Computed values

When one Xe atom in silicon (amorphous, hydrogenated, 10 at.% H, cell formula H12Si108) (TS geometry at one supercell's bottleneck, centred 1.38 Å from the nearest atom of the empty host, with a closest Xe–Si contact of 2.67 Å) is calculated with r2SCAN+rVV10 (remark: a learned potential made the glass; bonds of the glass change; what the saddle joins is unconfirmed; the barrier is only a lower bound for its path; another electronic state may be lower; a lower path may be missing), the Bader atomic charge Q(Xe) is -0.01 e, the maximum displacement magnitude among the glass matrix atoms is 2.05 angstrom, the distortion energy of the glass matrix is 5.26 eV and the residual strain energy E_strain after removing the gas is 3.26 eV.